Computed values

Task: estimate the rev-vdW-DF2 result for an isolated Ti adatom on F-covered Si(111) (F bound 1:1 to the top-layer Si atoms) (remark: the same calculation in r2SCAN+rVV10 missed its lab check on barriers; the adatom is metastable, as it's lower once it enters or rearranges the surface; it may sink or react before it hops; an idealized termination).
Answer: ΔE_hop, easy direction 0.359 eV

Task: estimate the DFT-r2SCAN result for H_i near SiO2 on polar-face 4H-SiC (model 3) (1.7 Å into the 4H-SiC from interface 1, the Si face, (0001), of 4H-SiC against SiO2, bonded to 1 C at charge +1, bonded to 3 Si at charge -1, Fermi level at the VBM of 4H-SiC, against H2 molecules) (remark: one site in one model; not checked against measurements).
Answer: defect formation energy in charge state +1 0.46 eV, defect formation energy in charge state 0 2.41 eV and defect formation energy in charge state -1 3.60 eV

Q: What does DD-PBE0 on HSE06 geometries give for a vanadium-on-boron substitution in cubic boron nitride (charge -1, spin 3/2, about C3v symmetry, nucleus: V with 4 N at 1.85 to 1.86 Å, part of the defect and with the most spin) (remark: transition-metal guests' couplings missed their lab check; the orbital term is left out, and may be large)?
A: The ⁵¹V anisotropic hyperfine coupling constant b (A∥ = A_iso + 2b) is 18.9 MHz.

Task: estimate the G0W0@ωB97X-D3(BJ)//ωB97X-D3(BJ) result for gaseous SnMeI (name: iodo(methyl)tin) (remark: not checked against measurements).
Answer: electron binding energy of occupied level 2, numbered downward from the highest with degenerate levels taken together 9.7 eV, electron binding energy of occupied level 3, numbered downward from the highest with degenerate levels taken together 10.6 eV, electron binding energy of occupied level 4, numbered downward from the highest with degenerate levels taken together 14.2 eV, electron binding energy of occupied level 5, numbered downward from the highest with degenerate levels taken together 14.8 eV, electron binding energy of occupied level 6, numbered downward from the highest with degenerate levels taken together 20.8 eV and electron binding energy of occupied level 7, numbered downward from the highest with degenerate levels taken together 22.1 eV

Task: estimate the harmonic transition-state theory on optB88-vdW//rev-vdW-DF2 result for the reaction Ir(EtCp)(CO)2* → Ir(CO)2* + (EtCp)* on Ir(111) precovered with 5.6 CO per nm² (simulation cell of 1.61 nm² in the surface plane) (remark: the same calculation in rev-vdW-DF2 missed its lab check on clean surfaces' barriers; any barrier to entering the layer is left out; may be too fast, as any rise to the separated fragments isn't counted).
Answer: log10 of the reactive sticking probability at 300 °C, assuming no blocking by the layer 0.0

Q: What does DFT-r2SCAN give for C on Si's site next to Ge on Si's site in β-Si3N4 (space group P63/m) (in its lowest form at each charge) (remark: the supercell may bias an open shell's anisotropy; not checked against measurements)?
A: The lowest diagonal component of the elastic dipole tensor in its principal axes, for charge state -1 and a Fermi level at the valence band edge (positive if it swells the crystal) is -7.1 eV, the intermediate principal value of the elastic dipole tensor (positive = expansive) for charge state -1, Fermi level at the VBM is -3.4 eV and the largest elastic dipole eigenvalue at charge -1, Fermi energy at the valence-band maximum (positive if the lattice expands) is 13.2 eV.

Task: estimate the ωB97M-V/SMD//B3LYP-D4 result for H3PO4-induced Mo–N bond rupture in the oxidized molybdenum nitride surface model MoO2(OH)-NHMoO2OH under aqueous conditions (3 additional explicit H₂O, etchant at 1 mol L⁻¹, path starting with binding of the new group at the metal center) (remark: this method missed its lab check; no saddle was found, so a constrained structure stands in for it; includes the metal's uptake of water; the metal may hold too few waters; forms with a further bridge, which can be much lower, were left out).
Answer: electronic energy of TS3 (Mo-N bond cleavage) relative to the separated reactants -93.5 kJ/mol

Task: estimate the RPBE//rev-vdW-DF2 result for the dissociation of adsorbed CH2CHCHC into adsorbed CHCHCHC and H on Rh(100).
Answer: barrier height from the adsorbed reactant to the transition state 0.41 eV

Q: What does r2SCAN molecular dynamics give for the recoil ejection of Al(NH2) from the surface of AlN(10-10) terminated by one NH2 per surface Al atom and one H per surface N atom (one run with Al(NH2) recoiling as a unit at an initial 17.25 eV along the outward normal, bound to the surface by 3 Al–N bonds, its Al starting 2.49 Å below the uppermost atom, 0.93 nm² supercell at 0 K)?
A: The potential energy change at 6.17 fs is 1.59 eV, the potential energy change at 12.6 fs is 4.33 eV, the potential energy change at 19.36 fs is 6.95 eV, the potential energy change at 28.2 fs is 9.02 eV, the potential energy change at 37.2 fs is 10.02 eV and the potential energy change at 49.2 fs is 11.61 eV.

Q: What does rev-vdW-DF2 give for the reaction CuCl* → Cu* + Cl* on Al-terminated θ-CuAl2(001) precovered with 19.2 H per nm² (simulation cell of 1.46 nm² in the surface plane) (remark: the barrier may be too high, as the path starts above the reactants' lowest state; the saddle has no imaginary mode on a rigid slab; the surface itself rearranges; the layer rearranges into a higher form than its reference, and a lower one may exist; the saddle is mainly another motion than the bond's breaking)?
A: The Cu-Cl separation at the saddle point for the dissociating bond is 3.27 angstrom, the net QTAIM charge on the adsorbate in the transition state is -1.19 e and the change in forward activation energy on including zero-point energy is 0.00 eV.

Q: What does PBEsol on HSE06 geometries give for the Y(Al)–La(Al) center in sapphire (alumina) (charge -1, spin 1/2, about C1 symmetry, nucleus: La with 9 O at 2.18 to 3.06 Å, part of the defect, 3.37 Å from the atom with the most spin) (remark: hardly checked against measurements for such a metal; the isotropic part lacks core polarization)?
A: The A_iso(¹³⁹La) is 217 MHz and the ¹³⁹La dipolar hyperfine term A_dip (A∥ = A_iso + 2A_dip) is 9.05 MHz.

Q: What does PBE0-D3(BJ)//ωB97X-D3(BJ) give for the silylation channel of the gas-phase HfI4 + SiH2Cl2 reaction leading to Hf(SiHCl2)I3 + HI (remark: not checked against measurements; an atom bridges the metal and another atom in the product)?
A: The enthalpy of reaction at 298 K is 170.6 kJ/mol.

Task: estimate the DFT-r2SCAN result for one excess Ag atom in hydrogenated a-SiCN at 21 at.% H (total charge +1, sample mean over the set of cells) (remark: the glass is a bond-switching model).
Answer: Bader charge of silver (Ag) at the saddle point of the diffusion hop 0.49 e, M_tot (migration transition state) 0.0 Bohr magnetons, dNN(Ag) at the migration transition state 1.90 angstrom and saddle-point strain energy of the amorphous network during migration -0.35 eV

Q: What does RPBE//rev-vdW-DF2 give for the reaction CH3CH(CH3)NCHCNC(CH3)CH3* → CH3CH(CH2)NCHCNC(CH3)CH3* + H* on Co/Si-terminated CoSi2(110)?
A: The barrier height from the adsorbed reactant to the transition state is 1.06 eV.

Q: What does optB88-vdW//rev-vdW-DF2 give for SiH2Cl2 adsorbed on Si-terminated NbSi2(10-12) precovered with 16.9 Nb per nm² (1.53 nm² cell) (remark: the same calculation in rev-vdW-DF2 missed its lab check on clean surfaces; the surface itself rearranges; an adsorbed state may be short-lived; it may split as it lands; the layer has a lower arrangement that the search missed; the layer is metastable)?
A: The surface binding energy of the adsorbate, Eb (negative if bound) is -3.09 eV.

Q: What does r2SCAN+rVV10//rev-vdW-DF2 give for C2H2 adsorbate on Ni2Al3(10-11), Al-terminated (remark: the same calculation in rev-vdW-DF2 missed its lab check on binding energies)?
A: The harmonic free energy of adsorption at 10 Pa and 200 °C is -1.85 eV, the harmonic free energy of adsorption at 10 Pa and 300 °C is -1.59 eV and the harmonic free energy of adsorption at 10 Pa and 400 °C is -1.33 eV.

Q: What does DFT-r2SCAN give for B at the Σ17(410)[001] STGB in fcc Cu (one segregated atom for every 0.79 nm² of boundary) (remark: only its sign was checked against measurements)?
A: The solute-induced change in the work of separation per solute atom in the Rice-Wang model, lowest-energy site on either fracture surface (negative = embrittling) is 0.48 eV and the segregation-induced change in ideal work of fracture per unit area, solute at its most stable site on either fracture surface is 0.10 J m⁻².

Q: What does DFT-r2SCAN give for an In atom (bonded to 5 O; to 4 O without the defect; 3.76 Å from the defect) at an O vacancy holding one H (charge -1; as H on metal; the missing O was bonded to 4 In; nearest metals In at 1.8 Å, In at 1.9 Å, In at 2.1 Å, In at 2.8 Å and Ga at 3.7 Å) in In-Ga-Zn oxide (amorphous, 5:1:3 metal atomic ratio) (remark: such values missed their lab check, which had only other elements; a learned potential made the glass; it may ionize in a larger cell; metals trap two of the electrons, and in HSE06 such forms are almost never as stable as charge +1)?
A: The quadrupole coupling constant C_Q of ¹¹⁵In is 199 MHz and the EFG asymmetry parameter η is 0.69.

Task: estimate the DFT-HSE06 result for an Al vacancy near the interface of pseudomorphic Al0.25Ga0.75N on GaN(0001) (4.2 Å into the Al0.25Ga0.75N from interface 1, the Ga face, (0001), of GaN against Al0.25Ga0.75N, at a site bonded to 4 N) (remark: one site in one model; the defect moves or rebonds away from this site).
Answer: total spin magnetization in charge state +2 1 Bohr magnetons, shortest N···N separation across the vacancy, charge state +2 1.41 angstrom and highest Hirshfeld atomic spin density, on N, q = +2 0.42 Bohr magnetons

Task: estimate the LAK on r2SCAN geometries result for a Ga atom (bonded to 5 O at 1.87 to 2.11 Å) in amorphous indium gallium oxide with an atomic In:Ga ratio of 1:5 (pristine, quenched model 6) (remark: such values missed their lab check; a learned potential made the glass).
Answer: ⁷¹Ga quadrupole coupling C_Q (eQV_zz/h) 13.0 MHz

Q: What does r2SCAN on HSE06 geometries give for the Ga(Si)–F(C) center in 4H-silicon carbide (space group P6_3mc) (4H polytype, charge +1, spin 1/2, on the hexagonal site of Si and the quasi-cubic site of C, about C1 symmetry, nucleus: Si with 3 C at 1.85 to 1.86 Å, with the most spin) (remark: this charge is never the stable one)?
A: The Voronoi spin population of the atom is 0.407 electrons.

Task: estimate the PBE0-D4//rev-vdW-DF2 result for solid Fe(C9H10BN6)2 (C9H10BN6 has SMILES c1cnn([BH-](n2cccn2)n2cccn2)c1) (P21/c molecular crystal with 4 formula units in the primitive unit cell) (remark: the same calculation in rev-vdW-DF2 missed its lab check on differences between like compounds).
Answer: sublimation energy at 0 K without ZPE 135.7 kJ/mol, sublimation enthalpy at 298 K, estimated as the static lattice energy magnitude minus 2RT 130.8 kJ/mol and van der Waals (D4) contribution to the static-lattice sublimation energy 161.3 kJ/mol

Q: What does DFT-r2SCAN give for the O(i)–Ga(Si) center in zinc-blende Si0.5Ge0.5 (an ordered alloy, charge -1, Cs symmetry, atom: the defect's O, with 1 Si and 1 Ge as neighbours)?
A: The ωE (stiffest axis, all other atoms clamped) is 893 cm-1, the Einstein wavenumber along the intermediate principal axis (all other atoms fixed) is 337 cm-1 and the Einstein-oscillator wavenumber ν̃_E for one atom vibrating along its axis of smallest force constant in an otherwise rigid lattice is 143 cm-1.

Task: estimate the rev-vdW-DF2 result for the reaction Co(acac)3* → Co(CH3C(O)CHC(CH2)O)(acac)2* + H* on Co/Si-terminated CoSi(100) precovered with 1.9 N(CH3)2 per nm² (1.56 nm² cell, acac: acetylacetonate).
Answer: C-H separation at the saddle point for the dissociating bond 1.70 angstrom, magnitude of the imaginary frequency at the transition state in the rigid-slab approximation 667 cm-1, net QTAIM charge on the adsorbate in the transition state -1.59 e and change in forward activation energy on including zero-point energy -0.16 eV